First-principles data

r2SCAN meta-GGA run on V3N2 (R-3c) finished: plasma energy ħω_p = 3.41 eV, square root of the mean-square Fermi velocity = 2.44 ×10⁵ m/s, ρ·λ = 11.2 ×10⁻¹⁶ Ω m², lowest free-carrier plasma energy = 3.36 eV, ħω_p (max) = 3.50 eV, ρ × λ (best axis) = 10.6 ×10⁻¹⁶ Ω m²
r2SCAN meta-GGA run on fluorite-type PtSn2 (Fm-3m), 119Sn Mössbauer spectrum finished: δ(Sn) relative to CaSnO3 or SnO2 = 2.09 mm/s, Sn quadrupole splitting = 0.00 mm/s
r2SCAN meta-GGA run on Sr2Ir4SnGe3 (P-4m2) finished: mean Bader atomic volume of strontium = 17.1 Å³, mean Bader atomic volume of iridium = 23.8 Å³, mean Bader atomic volume of tin = 18.0 Å³, mean Bader atomic volume of germanium = 16.0 Å³
r2SCAN meta-GGA run on PdPtAgBi (F-43m) finished: plasma energy ħω_p = 5.46 eV, square root of the mean-square Fermi velocity = 7.01 ×10⁵ m/s, ρ·λ = 12.1 ×10⁻¹⁶ Ω m²
r2SCAN+U+rVV10 run on Ge2MoF8 (P-1) finished: K/μ = 1.79, longitudinal sound velocity = 3.13 km s⁻¹, shear sound velocity = 1.77 km s⁻¹, mean acoustic wave velocity = 1.97 km s⁻¹, characteristic Debye temperature Θ = 242 K, minimum lattice thermal conductivity = 0.63 W/(m K)
r2SCAN meta-GGA run on Hg2MoO3(SeO3) (Pbcm) finished: Se–O nearest-neighbor distance = 1.70 Å, Mo–O nearest-neighbor distance = 1.72 Å, Hg–O nearest-neighbor distance = 2.19 Å
r2SCAN + SOC run on C15H16O3S (Pc) finished: r²SCAN energy gap with spin-orbit interaction = 3.35 eV
HSE06 hybrid DFT run on Fe2Pu3N6 (I4/mmm) finished: theoretical band-gap energy = 0.00 eV